Relaxed structures from a DFT study of interstitial C near the interface of Al2O3 on 4H-SiC(0001)

They can include metastable forms and reference structures, such as a clean host or a free molecule. Learned potentials proposed many of the starting structures, and made any amorphous part.

A periodic cell (Al50C76H4O81Si75, charge -3, net moment 1 μB), relaxed in r2SCAN:
286
Lattice="11.0974 0 0 -0.4268 11.0892 0 0.2194 0.2714 24.2736" pbc="T T T"
C 8.17 0.78 0.132
C 4.285 4.435 0.141
C 0.43 8.186 0.187
C 0.047 0.073 0.304
C 5.18 1.501 0.334
C 10.301 3.035 0.28
C 7.326 3.714 0.266
C 6.483 6.667 0.263
C 3.447 7.437 0.314
C 8.68 8.901 0.289
C 5.669 9.652 0.276
C 2.571 10.487 0.266
C 2.184 2.341 0.355
C 1.229 5.21 0.391
C 9.437 5.959 0.454
Si 6.495 0.256 0.836
Si 8.593 2.486 0.823
Si 5.593 3.263 0.82
Si 4.743 6.179 0.783
Si 1.71 6.986 0.823
Si 6.898 8.405 0.825
Si 3.944 9.189 0.768
Si 3.479 1.072 0.947
Si 0.452 1.818 0.907
Si 2.633 4.053 0.941
Si 7.712 5.438 0.913
Si 0.88 9.875 0.862
Si 8.988 10.668 0.861
Si 9.916 7.679 0.981
Si 10.675 4.714 1.07
C 4.735 6.203 2.736
C 6.463 0.302 2.764
C 3.456 1.058 2.813
C 0.479 1.787 2.804
C 8.588 2.501 2.765
C 5.59 3.263 2.758
C 2.604 4.021 2.824
C 7.721 5.457 2.815
C 1.739 6.954 2.77
C 6.905 8.424 2.753
C 3.878 9.205 2.755
C 0.901 9.912 2.773
C 9.012 10.656 2.773
C 10.696 4.723 2.909
C 9.874 7.691 2.851
Si 5.164 7.947 3.34
Si 1.751 0.542 3.407
Si 9.858 1.288 3.408
Si 6.874 2.023 3.379
Si 3.898 2.786 3.415
Si 8.982 4.219 3.445
Si 6.005 4.984 3.397
Si 3.037 5.75 3.398
Si 8.151 7.19 3.416
Si 2.191 8.681 3.381
Si 10.293 9.427 3.411
Si 7.302 10.152 3.385
Si 4.327 10.897 3.392
Si 0.905 3.503 3.451
Si 0.057 6.466 3.454
C 1.754 0.545 5.309
C 9.862 1.291 5.316
C 6.872 2.028 5.298
C 3.891 2.772 5.317
C 0.907 3.5 5.341
C 8.998 4.235 5.339
C 6.014 4.987 5.306
C 3.034 5.732 5.311
C 0.05 6.462 5.343
C 8.153 7.199 5.318
C 5.167 7.943 5.276
C 2.18 8.677 5.301
C 10.291 9.429 5.311
C 7.303 10.156 5.297
C 4.316 10.903 5.302
Si 6.448 0.299 5.912
Si 3.463 1.042 5.919
Si 0.476 1.774 5.935
Si 8.571 2.514 5.936
Si 5.601 3.265 5.923
Si 2.615 4.006 5.934
Si 10.714 4.733 5.943
Si 7.72 5.477 5.932
Si 4.742 6.225 5.919
Si 1.759 6.958 5.936
Si 9.861 7.7 5.928
Si 6.868 8.432 5.916
Si 3.89 9.173 5.91
Si 0.905 9.906 5.923
Si 9.006 10.653 5.922
C 6.441 0.294 7.807
C 3.461 1.043 7.812
C 0.479 1.773 7.827
C 8.568 2.515 7.83
C 5.605 3.267 7.819
C 2.614 4.001 7.83
C 10.716 4.731 7.834
C 7.731 5.483 7.82
C 4.743 6.222 7.821
C 1.758 6.947 7.832
C 9.862 7.703 7.812
C 6.867 8.433 7.814
C 3.886 9.173 7.82
C 0.906 9.902 7.817
C 9.005 10.655 7.813
Si 8.137 0.784 8.443
Si 5.172 1.538 8.429
Si 2.19 2.274 8.45
Si 10.282 2.999 8.443
Si 4.323 4.496 8.447
Si 9.437 5.983 8.447
Si 0.472 8.175 8.449
Si 8.574 8.928 8.443
Si 2.608 10.41 8.45
Si 10.721 11.129 8.437
Si 7.306 3.773 8.464
Si 1.328 5.222 8.462
Si 6.454 6.707 8.46
Si 3.462 7.45 8.456
Si 5.593 9.66 8.459
C 8.116 0.779 10.338
C 5.172 1.55 10.302
C 10.268 2.985 10.328
C 4.323 4.489 10.348
C 9.454 5.999 10.319
C 6.461 6.702 10.348
C 0.48 8.162 10.343
C 8.571 8.935 10.322
C 10.725 11.115 10.324
C 2.196 2.28 10.364
C 7.315 3.793 10.384
C 1.325 5.205 10.373
C 3.453 7.444 10.359
C 5.584 9.654 10.369
C 2.607 10.421 10.357
Si 0.473 1.76 10.91
Si 8.55 2.499 10.906
Si 5.612 3.264 10.94
Si 8.994 10.654 10.916
Si 6.402 0.295 10.982
Si 3.485 1.061 10.962
Si 2.62 4.003 10.96
Si 10.685 4.727 10.951
Si 7.782 5.539 11.038
Si 4.759 6.22 10.956
Si 1.747 6.922 10.972
Si 9.856 7.72 10.964
Si 6.872 8.422 11.003
Si 3.877 9.166 10.964
Si 0.905 9.879 10.952
H 0.503 1.714 12.384
H 4.727 6.196 12.447
O 10.572 4.671 12.535
O 9.067 10.737 12.548
O 6.181 0.356 12.611
O 3.625 1.145 12.634
O 8.428 2.429 12.562
O 5.587 3.188 12.611
O 2.764 4.018 12.642
O 1.821 6.88 12.633
O 9.755 7.892 12.615
O 6.913 8.287 12.6
O 3.768 9.259 12.613
O 0.886 9.68 12.593
O 8 5.706 12.663
Al 4.258 10.832 13.495
Al 3.974 2.885 13.594
Al 8.115 7.426 13.567
Al 9.352 4.125 13.684
Al 2 8.492 13.693
Al 10.18 9.436 13.704
Al 9.562 1.054 13.759
Al 6.895 2.358 13.76
Al 2.549 5.428 13.955
O 10.322 2.631 14.136
O 10.501 11.138 14.393
O 7.955 1.03 14.602
O 5.114 1.923 14.636
O 7.729 3.776 14.571
O 8.709 8.901 14.605
O 2.714 10.157 14.583
O 3.926 4.396 14.748
O 2.87 7.091 14.723
O 2.048 1.733 14.823
O 0.476 8.769 14.777
Al 1.113 11.096 14.878
O 1.25 4.577 14.957
Al 0.702 2.832 15.064
O 9.757 5.23 15.068
O 5.178 10.431 15.105
O 7.62 6.806 15.212
Al 7.892 5.123 15.753
Al 6.677 11.191 15.79
Al 0.125 5.518 15.999
Al 3.843 9.624 16.058
Al 8.174 8.395 16.228
Al 4.734 1.429 16.282
Al 4.44 4.426 16.45
Al 2.846 7.184 16.491
O 10.985 2.406 16.632
O 0.978 6.915 16.611
Al 0.383 8.645 16.628
O 0.607 10.715 16.605
O 6.236 4.36 16.733
O 4.54 8.022 16.746
O 2.321 8.907 16.844
O 6.393 1.398 16.877
O 7.404 10.034 16.869
O 3.465 11.142 16.968
O 4.02 2.812 17.144
O 9.73 8.527 17.123
O 8.843 5.051 17.325
O 3.227 5.553 17.264
Al 0.244 0.968 17.587
O 0.328 4.725 17.629
O 7.312 7.491 17.639
Al 6.861 2.935 17.753
Al 10.025 3.581 17.756
Al 1.942 10.487 17.846
O 8.554 2.592 18.018
Al 5.638 7.83 18.153
O 1.864 1.132 18.355
Al 1.855 5.19 18.445
Al 8.485 6.402 18.414
Al 3.274 2.162 18.62
O 0.574 9.038 18.602
O 9.692 11.244 18.556
Al 7.145 10.305 18.667
O 5.531 9.547 18.781
Al 9.889 8.984 18.983
O 10.606 2.646 19.242
O 2.332 3.576 19.203
O 5.412 6.57 19.339
O 2.682 10.052 19.341
O 4.601 1.212 19.428
Al 9.13 1.447 19.392
O 6.204 3.394 19.362
O 9.744 7.159 19.383
O 7.433 0.772 19.491
O 8.186 9.268 19.594
O 1.634 6.445 19.686
Al 4.32 10.484 19.67
O 7.98 5.48 19.802
Al 1.806 8.399 19.795
Al 0.975 2.87 20.138
Al 6.252 5.091 20.103
O 3.426 8.135 20.48
Al 5.757 2.125 20.554
O 4.65 4.896 20.866
Al 9.313 6.239 20.939
Al 4.304 6.714 20.937
O 1.432 1.379 21.033
O 10.162 9.691 20.978
O 9.54 1.142 21.216
O 0.676 4.194 21.217
Al 8.437 9.185 21.424
O 4.504 10.371 21.404
Al 11.084 0.273 21.498
Al 1.325 5.91 21.517
O 1.338 9.037 21.451
O 4.304 2.464 21.651
O 10.889 6.89 21.715
O 8.253 7.423 21.736
O 7.127 2.296 21.831
O 5.637 7.721 21.809
O 6.739 5.157 21.946
Al 2.994 9.372 21.945
O 9.306 4.596 22.011
O 7.143 10.276 21.991
O 2.989 5.932 22.058
Al 2.869 1.504 22.183
Al 8.141 0.858 22.373
Al 3.917 4.329 22.407
Al -0.055 8.552 22.488
Al 7.728 3.894 22.573
Al 6.856 6.779 22.596
Al 5.527 9.434 22.6
Al 10.841 4.087 22.766
O 2.671 11.031 23.028
O 0.348 0.395 23.149
O 9.342 9.182 23.14
O 2.432 2.914 23.159
O 0.953 5.304 23.303
C 3.785 8.493 23.359
H 5.362 1.767 23.514
H 9.72 6.253 23.64

A periodic cell (Al50C76H4O81Si75, charge -2), relaxed in r2SCAN:
286
Lattice="11.0974 0 0 -0.4268 11.0892 0 0.2194 0.2714 24.2736" pbc="T T T"
C 8.184 0.782 0.129
C 4.285 4.458 0.15
C 0.433 8.183 0.186
C 0.062 0.067 0.295
C 5.19 1.513 0.327
C 2.197 2.34 0.342
C 10.3 3.029 0.268
C 7.33 3.72 0.263
C 6.498 6.673 0.272
C 3.426 7.399 0.265
C 8.688 8.902 0.287
C 5.691 9.661 0.261
C 2.589 10.494 0.255
C 1.22 5.186 0.383
C 9.443 5.958 0.453
Si 6.514 0.276 0.834
Si 8.597 2.488 0.822
Si 5.603 3.275 0.826
Si 4.784 6.181 0.812
Si 1.669 6.952 0.823
Si 6.919 8.405 0.831
Si 4 9.246 0.799
Si 3.492 1.085 0.945
Si 0.458 1.817 0.894
Si 2.635 4.05 0.943
Si 7.724 5.436 0.919
Si 0.886 9.87 0.864
Si 9.001 10.669 0.862
Si 9.917 7.677 0.984
Si 10.668 4.702 1.069
C 4.74 6.2 2.74
C 3.872 9.181 2.726
C 6.466 0.297 2.755
C 3.46 1.054 2.806
C 0.484 1.783 2.792
C 8.59 2.498 2.76
C 5.594 3.261 2.757
C 2.606 4.016 2.821
C 7.725 5.454 2.816
C 1.74 6.945 2.759
C 9.877 7.689 2.849
C 6.908 8.425 2.751
C 0.905 9.908 2.768
C 9.016 10.654 2.77
C 10.697 4.717 2.905
Si 5.177 7.935 3.347
Si 1.752 0.541 3.405
Si 9.862 1.286 3.406
Si 6.878 2.022 3.381
Si 3.902 2.784 3.417
Si 8.984 4.215 3.449
Si 6.014 4.977 3.405
Si 3.038 5.741 3.402
Si 8.156 7.186 3.42
Si 2.177 8.67 3.381
Si 10.294 9.424 3.413
Si 7.31 10.152 3.389
Si 4.33 10.898 3.383
Si 0.906 3.497 3.451
Si 0.054 6.458 3.455
C 1.755 0.541 5.303
C 9.865 1.288 5.31
C 6.873 2.023 5.294
C 3.894 2.767 5.313
C 0.909 3.496 5.337
C 8.999 4.231 5.338
C 6.016 4.984 5.306
C 3.037 5.728 5.307
C 0.052 6.458 5.339
C 8.155 7.196 5.316
C 5.168 7.941 5.27
C 2.184 8.672 5.291
C 10.294 9.425 5.308
C 7.306 10.153 5.293
C 4.316 10.891 5.286
Si 6.45 0.293 5.91
Si 3.464 1.036 5.916
Si 0.478 1.77 5.936
Si 8.573 2.509 5.937
Si 5.604 3.26 5.926
Si 2.616 4 5.935
Si 10.716 4.728 5.946
Si 7.723 5.473 5.936
Si 4.743 6.22 5.921
Si 1.76 6.952 5.938
Si 9.863 7.697 5.93
Si 6.872 8.43 5.918
Si 3.89 9.167 5.913
Si 0.907 9.903 5.923
Si 9.009 10.651 5.923
C 6.441 0.29 7.801
C 3.463 1.038 7.806
C 0.481 1.769 7.823
C 8.57 2.511 7.828
C 5.606 3.264 7.816
C 2.615 3.997 7.826
C 10.717 4.728 7.832
C 7.733 5.48 7.819
C 4.745 6.219 7.817
C 1.759 6.944 7.828
C 9.864 7.7 7.809
C 6.868 8.429 7.811
C 3.887 9.169 7.815
C 0.909 9.898 7.813
C 9.006 10.651 7.81
Si 8.138 0.781 8.442
Si 5.174 1.534 8.428
Si 2.192 2.27 8.448
Si 10.283 2.995 8.444
Si 4.325 4.492 8.447
Si 9.439 5.98 8.449
Si 0.474 8.171 8.45
Si 8.575 8.925 8.442
Si 2.61 10.407 8.449
Si 10.723 11.125 8.437
Si 7.308 3.77 8.465
Si 1.329 5.218 8.463
Si 6.455 6.704 8.46
Si 3.463 7.446 8.456
Si 5.593 9.657 8.459
C 8.116 0.776 10.336
C 5.173 1.547 10.299
C 10.27 2.982 10.326
C 4.324 4.486 10.345
C 9.455 5.996 10.319
C 6.461 6.699 10.346
C 0.481 8.159 10.342
C 8.571 8.933 10.32
C 10.726 11.112 10.321
C 2.197 2.276 10.36
C 7.316 3.791 10.382
C 1.326 5.202 10.37
C 3.454 7.441 10.356
C 5.584 9.651 10.365
C 2.608 10.418 10.354
Si 0.474 1.757 10.909
Si 8.551 2.496 10.906
Si 5.614 3.261 10.938
Si 8.994 10.651 10.915
Si 6.402 0.292 10.981
Si 3.486 1.059 10.961
Si 2.621 4 10.959
Si 10.686 4.724 10.952
Si 7.783 5.537 11.038
Si 4.76 6.217 10.955
Si 1.748 6.918 10.971
Si 9.857 7.718 10.964
Si 6.871 8.419 11.001
Si 3.877 9.163 10.963
Si 0.906 9.876 10.951
H 0.505 1.712 12.383
H 4.728 6.192 12.446
O 10.574 4.669 12.535
O 9.069 10.737 12.547
O 6.18 0.35 12.608
O 3.626 1.144 12.633
O 8.43 2.428 12.562
O 5.589 3.187 12.607
O 2.763 4.015 12.639
O 1.823 6.876 12.631
O 9.753 7.892 12.614
O 6.911 8.287 12.598
O 3.766 9.256 12.611
O 0.886 9.677 12.591
O 8 5.706 12.663
Al 4.256 10.829 13.49
Al 3.977 2.887 13.591
Al 8.114 7.428 13.565
Al 9.354 4.123 13.684
Al 1.996 8.489 13.69
Al 10.178 9.436 13.701
Al 9.562 1.053 13.758
Al 6.895 2.361 13.76
Al 2.547 5.428 13.95
O 10.323 2.63 14.14
O 10.501 11.137 14.393
O 7.955 1.032 14.601
O 5.119 1.93 14.637
O 7.729 3.777 14.572
O 8.704 8.907 14.604
O 2.71 10.156 14.582
O 3.924 4.398 14.743
O 2.868 7.091 14.724
O 2.05 1.732 14.83
O 0.47 8.76 14.774
Al 1.113 11.099 14.876
O 1.251 4.577 14.96
Al 0.703 2.831 15.065
O 9.755 5.229 15.072
O 5.17 10.438 15.107
O 7.622 6.81 15.214
Al 7.895 5.127 15.747
Al 6.674 11.193 15.785
Al 0.126 5.518 15.997
Al 3.834 9.628 16.054
Al 8.17 8.396 16.224
Al 4.732 1.425 16.277
Al 4.435 4.424 16.442
Al 2.843 7.185 16.49
O 10.988 2.404 16.639
O 0.976 6.913 16.621
Al 0.38 8.643 16.617
O 0.603 10.711 16.606
O 6.229 4.368 16.731
O 4.534 8.031 16.757
O 2.311 8.905 16.84
O 6.391 1.397 16.883
O 7.395 10.038 16.873
O 3.461 11.143 16.975
O 4.017 2.809 17.14
O 9.727 8.53 17.124
O 8.833 5.043 17.33
O 3.229 5.556 17.268
Al 0.24 0.958 17.583
O 0.322 4.727 17.634
O 7.307 7.49 17.641
Al 6.861 2.947 17.738
Al 10.024 3.578 17.754
Al 1.938 10.474 17.848
O 8.55 2.587 18.02
Al 5.641 7.844 18.153
O 1.857 1.115 18.372
Al 1.852 5.194 18.439
Al 8.48 6.399 18.411
Al 3.267 2.158 18.61
O 0.568 9.05 18.618
O 9.677 11.248 18.558
Al 7.139 10.327 18.664
O 5.533 9.554 18.8
Al 9.877 8.993 18.972
O 10.6 2.65 19.25
O 2.328 3.575 19.2
O 2.708 10.007 19.327
O 4.593 1.211 19.433
Al 9.129 1.46 19.396
O 6.205 3.402 19.353
O 5.396 6.617 19.38
O 9.732 7.166 19.385
O 7.412 0.791 19.523
O 8.173 9.281 19.589
O 1.652 6.451 19.692
Al 4.323 10.498 19.668
O 7.96 5.494 19.806
Al 1.788 8.413 19.819
Al 0.975 2.871 20.134
Al 6.235 5.095 20.096
Al 5.801 2.107 20.526
O 3.369 8.136 20.611
O 4.625 4.895 20.847
Al 9.297 6.258 20.935
Al 4.276 6.7 20.937
O 1.449 1.384 21.04
O 10.143 9.69 20.974
O 9.559 1.143 21.217
O 0.669 4.196 21.215
Al 8.431 9.194 21.41
O 4.495 10.367 21.414
Al 11.104 0.263 21.486
Al 1.323 5.906 21.515
O 1.31 9.125 21.464
O 4.348 2.457 21.653
O 10.893 6.91 21.71
O 8.209 7.436 21.722
O 7.151 2.309 21.831
O 5.554 7.735 21.908
O 9.292 4.623 22.01
O 6.707 5.167 21.951
Al 2.969 9.409 21.962
O 7.147 10.292 21.99
O 2.985 5.925 22.084
Al 2.902 1.515 22.165
Al 8.166 0.877 22.37
Al 3.925 4.321 22.403
Al -0.069 8.572 22.484
Al 7.719 3.912 22.567
Al 6.833 6.785 22.604
Al 5.56 9.478 22.588
Al 10.824 4.093 22.754
O 2.69 11.039 23.033
O 0.352 0.353 23.142
O 2.467 2.922 23.148
O 9.333 9.168 23.139
O 0.942 5.298 23.3
C 3.727 8.503 23.435
H 5.374 1.783 23.507
H 9.72 6.253 23.639

A periodic cell (Al50C76H4O81Si75, charge -2), relaxed in r2SCAN:
286
Lattice="11.0974 0 0 -0.4268 11.0892 0 0.2194 0.2714 24.2736" pbc="T T T"
C 8.168 0.761 0.128
C 4.311 4.401 0.14
C 10.323 3.06 0.225
C 7.337 3.699 0.249
C 6.496 6.626 0.246
C 0.348 8.253 0.217
C 5.572 9.598 0.166
C 0.036 0.082 0.294
C 5.176 1.48 0.322
C 2.229 2.329 0.323
C 1.284 5.235 0.345
C 3.511 7.387 0.302
C 8.622 8.893 0.288
C 2.558 10.445 0.33
C 9.457 5.966 0.438
Si 1.726 7.049 0.642
Si 6.475 0.225 0.796
Si 8.613 2.483 0.805
Si 5.619 3.236 0.836
Si 4.762 6.14 0.781
Si 6.863 8.367 0.801
Si 0.466 1.83 0.852
Si 2.649 4.054 0.942
Si 7.737 5.42 0.9
Si 3.921 9.112 0.854
Si 0.828 9.882 0.914
Si 8.983 10.655 0.866
Si 3.487 1.054 0.974
Si 10.711 4.738 1.044
Si 9.878 7.696 1.003
C 6.457 0.264 2.724
C 8.599 2.488 2.74
C 4.738 6.182 2.724
C 1.715 6.948 2.745
C 6.885 8.413 2.728
C 3.869 9.165 2.749
C 3.463 1.041 2.822
C 0.491 1.78 2.763
C 5.599 3.24 2.752
C 2.613 4.006 2.811
C 7.726 5.443 2.797
C 0.894 9.906 2.797
C 9.01 10.643 2.768
C 10.708 4.718 2.88
C 9.857 7.684 2.86
Si 5.165 7.914 3.347
Si 1.748 0.536 3.411
Si 9.869 1.277 3.39
Si 6.884 1.998 3.359
Si 3.902 2.775 3.418
Si 0.909 3.495 3.435
Si 8.993 4.211 3.428
Si 6.012 4.968 3.391
Si 3.016 5.752 3.377
Si 0.06 6.463 3.445
Si 8.144 7.177 3.41
Si 2.162 8.643 3.385
Si 10.284 9.413 3.423
Si 7.302 10.133 3.377
Si 4.326 10.873 3.389
C 1.752 0.538 5.306
C 9.868 1.28 5.298
C 6.875 2.007 5.276
C 3.894 2.76 5.311
C 0.907 3.49 5.324
C 9 4.223 5.321
C 6.015 4.973 5.295
C 3.032 5.722 5.297
C 0.042 6.45 5.338
C 8.144 7.189 5.308
C 5.164 7.928 5.269
C 2.179 8.667 5.299
C 10.288 9.417 5.314
C 7.302 10.141 5.284
C 4.316 10.883 5.289
Si 6.449 0.282 5.905
Si 3.463 1.03 5.915
Si 0.477 1.768 5.932
Si 8.575 2.502 5.922
Si 5.606 3.25 5.915
Si 2.614 3.998 5.926
Si 10.714 4.724 5.938
Si 7.721 5.465 5.924
Si 4.738 6.208 5.913
Si 1.754 6.944 5.931
Si 9.857 7.687 5.926
Si 6.865 8.42 5.915
Si 3.885 9.157 5.912
Si 0.904 9.897 5.924
Si 9.006 10.644 5.918
C 6.441 0.284 7.796
C 3.463 1.034 7.805
C 0.48 1.766 7.821
C 8.571 2.506 7.817
C 5.609 3.257 7.808
C 2.614 3.992 7.821
C 10.717 4.722 7.828
C 7.734 5.474 7.81
C 4.744 6.212 7.812
C 1.756 6.938 7.827
C 9.861 7.695 7.809
C 6.867 8.424 7.808
C 3.886 9.164 7.815
C 0.907 9.894 7.815
C 9.004 10.648 7.806
Si 8.137 0.777 8.435
Si 5.174 1.529 8.423
Si 2.192 2.267 8.446
Si 10.283 2.991 8.44
Si 4.325 4.486 8.439
Si 9.439 5.975 8.445
Si 0.472 8.166 8.45
Si 8.574 8.92 8.439
Si 2.609 10.403 8.449
Si 10.722 11.122 8.434
Si 7.311 3.765 8.455
Si 1.329 5.214 8.46
Si 6.455 6.698 8.453
Si 3.461 7.439 8.453
Si 5.592 9.651 8.455
C 8.117 0.773 10.329
C 5.175 1.546 10.296
C 10.27 2.98 10.325
C 4.326 4.482 10.338
C 9.457 5.995 10.318
C 6.463 6.696 10.341
C 0.482 8.158 10.347
C 8.571 8.929 10.319
C 10.725 11.11 10.319
C 2.198 2.275 10.362
C 7.321 3.789 10.374
C 1.328 5.2 10.371
C 3.454 7.437 10.355
C 5.584 9.649 10.361
C 2.61 10.419 10.357
Si 0.475 1.754 10.908
Si 8.552 2.492 10.901
Si 5.62 3.261 10.926
Si 10.688 4.723 10.95
Si 4.762 6.213 10.949
Si 8.994 10.648 10.909
Si 6.404 0.289 10.976
Si 3.489 1.06 10.965
Si 2.624 3.999 10.958
Si 7.785 5.536 11.035
Si 1.75 6.917 10.975
Si 9.857 7.717 10.967
Si 6.87 8.416 10.996
Si 3.878 9.161 10.959
Si 0.907 9.878 10.954
H 0.505 1.704 12.382
H 4.732 6.186 12.44
O 10.58 4.68 12.535
O 9.064 10.733 12.542
O 6.182 0.345 12.604
O 3.638 1.155 12.64
O 8.43 2.416 12.558
O 5.608 3.198 12.598
O 2.778 4.022 12.641
O 1.828 6.879 12.639
O 9.75 7.896 12.62
O 6.903 8.283 12.594
O 3.766 9.254 12.609
O 0.892 9.691 12.597
O 8 5.709 12.662
Al 4.261 10.826 13.487
Al 4.016 2.915 13.576
Al 8.102 7.425 13.564
Al 9.554 1.062 13.745
Al 9.374 4.133 13.693
Al 2.015 8.501 13.689
Al 10.148 9.441 13.71
Al 6.909 2.367 13.759
Al 2.551 5.437 13.958
O 10.329 2.633 14.128
O 10.458 11.131 14.412
O 7.958 1.037 14.602
O 5.144 1.96 14.639
O 7.745 3.782 14.571
O 8.682 8.896 14.611
O 2.726 10.146 14.588
O 2.88 7.105 14.733
O 3.933 4.407 14.75
O 0.486 8.826 14.791
O 2.003 1.679 14.865
Al 1.075 11.041 14.87
O 1.262 4.57 14.971
Al 0.697 2.822 15.072
O 9.772 5.235 15.087
O 5.187 10.449 15.107
O 7.606 6.804 15.219
Al 7.909 5.128 15.742
Al 6.694 11.193 15.792
Al 0.148 5.517 16.018
Al 3.852 9.631 16.05
Al 8.139 8.369 16.231
Al 4.769 1.446 16.274
Al 4.439 4.434 16.452
Al 2.847 7.203 16.505
O 10.939 2.456 16.642
O 0.993 6.931 16.594
Al 0.383 8.649 16.648
O 0.57 10.703 16.634
O 6.237 4.396 16.739
O 4.543 8.041 16.774
O 6.427 1.416 16.89
O 2.326 8.94 16.884
O 7.399 10.035 16.89
O 3.489 11.163 16.949
O 9.705 8.479 17.101
O 4.066 2.815 17.166
O 8.83 5.044 17.33
O 3.244 5.571 17.288
Al 0.216 0.999 17.562
Al 6.843 2.985 17.746
O 0.355 4.76 17.676
O 7.273 7.473 17.676
Al 10.03 3.621 17.791
Al 1.972 10.596 17.78
O 8.524 2.667 18.111
Al 5.601 7.831 18.207
O 1.855 1.216 18.286
O 10.051 0.267 18.526
Al 1.903 5.186 18.494
Al 8.358 6.305 18.454
Al 3.334 2.131 18.644
O 0.507 8.888 18.606
Al 7.174 10.351 18.682
O 5.59 9.551 18.845
Al 9.859 8.791 18.919
O 2.405 3.573 19.234
O 10.615 2.719 19.291
Al 9.148 1.531 19.422
O 6.08 3.369 19.362
O 5.435 6.52 19.402
O 9.668 7.043 19.385
O 2.475 10.194 19.371
O 4.594 1.065 19.459
O 7.398 0.831 19.567
O 8.248 9.301 19.595
Al 1.84 8.467 19.735
Al 4.172 10.167 19.725
O 1.753 6.446 19.769
O 7.876 5.392 19.854
O 3.621 8.251 19.964
Al 1.016 2.914 20.141
Al 6.118 5.017 20.156
Al 5.941 1.901 20.406
Al 4.291 6.876 20.853
O 1.486 1.406 21.046
O 4.367 5.017 21.017
Al 9.271 6.211 20.956
O 10.215 9.681 21.051
O 9.602 1.164 21.215
O 0.711 4.277 21.183
O 1.411 8.984 21.418
Al 8.486 9.178 21.42
Al 11.132 0.284 21.477
O 4.377 10.261 21.501
O 4.509 2.367 21.634
Al 1.367 6.045 21.553
O 8.157 7.407 21.683
O 7.219 2.301 21.805
O 10.86 6.91 21.752
O 5.543 7.821 21.904
O 7.191 10.337 21.924
O 9.287 4.635 22.013
O 6.585 5.097 21.976
Al 2.992 1.464 22.099
O 3.009 6.729 22.177
Al 2.871 9.443 22.253
Al 8.236 0.905 22.382
Al 4.194 4.019 22.488
Al -0.064 8.601 22.494
Al 5.683 9.541 22.475
Al 7.723 3.897 22.558
Al 6.779 6.769 22.585
Al 10.867 4.157 22.72
O 0.321 0.27 23.141
O 2.653 2.863 23.125
O 9.267 9.126 23.145
O 2.622 11.038 23.084
O 1.151 5.234 23.226
C 2.992 7.8 23.239
H 5.364 1.739 23.502
H 9.734 6.298 23.624
